First-principles data

formula, space group, functional, bare Drude plasma energy [eV], minimum unscreened plasma energy over polarizations [eV], lowest bulk plasmon energy [eV], solar energy absorption of an opaque layer [%], visible light transmittance of a 10 nm film [%], bandwidth of hyperbolic dispersion [eV]
GaGe₂Si, "I4̄2d, no. 122", r2SCAN, 4.70, 4.53, 15.96, 50, 70, 0.00